Computed values

[r2SCAN] Rb3BiO3 (P213): effective mass of electrons = 1.80 m_0
[r2SCAN+rVV10] Ba3AlP3 (Pnma): effective mass of electrons = 0.41 m_0
[r2SCAN] LiNbAs2O7 (P1): effective mass of electrons = 3.50 m_0
[r2SCAN+rVV10] KAu3Te2 (P-3m1): effective mass of electrons = 0.58 m_0
[r2SCAN+rVV10] Tl3TiSb3S8 (R-3m): effective mass of electrons = 0.20 m_0
[r2SCAN+rVV10] Ba3SrPo4 (Cmmm): effective mass of electrons = 0.38 m_0
[r2SCAN+U+rVV10] TlMo2O2Cl7 (Pmmn): effective mass of electrons = 17.00 m_0
[r2SCAN+rVV10] Rb3Sc2PuSe6 (C2/m): effective mass of electrons = 11.00 m_0
[r2SCAN] AgGaSeS (I212121): effective mass of electrons = 0.15 m_0
[r2SCAN+rVV10] RbPbScBr6 (P-31c): effective mass of electrons = 37.00 m_0
[r2SCAN+rVV10] ZrMo2O8 (P-3m1): effective mass of electrons = 0.99 m_0
[r2SCAN+rVV10] rock-salt PbSe (Fm-3m): effective mass of electrons = 0.17 m_0 [measured: electron mass 0.07 m_e (300 K)]
[r2SCAN+rVV10] Ge2S3 (Pnma): effective mass of electrons = 0.66 m_0
[r2SCAN+rVV10] C20H14BrClN2O2 (P-1): effective mass of electrons = 46.00 m_0
[r2SCAN] NpTa4O12 (I4/mmm): effective mass of electrons = 17.00 m_0
[r2SCAN+U] CaVO3 (P-1): effective mass of electrons = 0.74 m_0
[r2SCAN] Ca2MnN3 (P-1): effective mass of electrons = 2.40 m_0
[r2SCAN] Li7NpO6 (R3): effective mass of electrons = 28.00 m_0
[r2SCAN+rVV10] C12H8CdN2O4S (P-421m): effective mass of electrons = 17.00 m_0
[r2SCAN+rVV10] K2PdBi2 (Cmcm): effective mass of electrons = 0.13 m_0
[r2SCAN] Na3TlY2O6 (C2/m): effective mass of electrons = 0.55 m_0
[r2SCAN+U] CaInMo2O8 (I-4): effective mass of electrons = 4.90 m_0
[r2SCAN] CsSrNp2O7 (P4/mmm): effective mass of electrons = 2.60 m_0
[r2SCAN] B2O3 (P212121): effective mass of electrons = 0.88 m_0